DFT results

monoclinic InAgBaSe3 in P21/m, No. 11 by r²SCAN+rVV10 => elastic stiffness constant C46 0.9 GPa
tetragonal Pt4RhBa2Sb3 in P-4m2, No. 115 by r2SCAN => minimum platinum–antimony bond distance d_min 2.66 angstrom, minimum rhodium–platinum bond distance d_min 2.66 angstrom, minimum barium–rhodium bond distance d_min 3.50 angstrom
hexagonal BiPd2La in P63/mmc, No. 194 by r2SCAN => Bi 6s orbital occupancy per atom 1.6, DOS-weighted average of E − E_F over occupied Bi 6s states -11.29 eV, Bi 6p orbital occupancy per atom 3.4, DOS-weighted average of E − E_F over occupied Bi 6p states -2.91 eV
orthorhombic InCa11Sb9 in Iba2, No. 45 by r²SCAN+rVV10 => average Bader volume of Ca 15.4 Å3, average Bader volume of In 26.0 Å3, average Bader volume of Sb 47.1 Å3
orthorhombic CaB5O7F3 in Cmc21, No. 36 by r2SCAN => electric field gradient V_zz at Ca 0.31 ×10²¹ V/m², electric field gradient asymmetry η at the calcium nucleus 0.96, Ca quadrupolar coupling magnitude 0.305 MHz, max. NQR freq. (Ca) 0.059 MHz
triclinic VZnO3 in P-1, No. 2 by r²SCAN+U => E above hull 16 meV atom⁻¹, ρ 5.26 g/cc
Rb2LiYCl6 in Fm-3m by r²SCAN+rVV10 shifted to the HSE06 gap => lowest photon energy with direct absorption coefficient α_dir ≥ 10 μm⁻¹ 6.72 eV, direct absorption coefficient at 589 nm 0.00 per μm, ideal solar conversion efficiency of a 0.5 micron thick PV cell without phonon-assisted absorption 0.0 %
orthorhombic Nb6SrO16 in Amm2, No. 38 by r2SCAN => mean Bader charge on strontium atoms 1.66 e, mean Bader charge on niobium atoms 2.91 e, mean Bader charge on oxygen atoms -1.20 e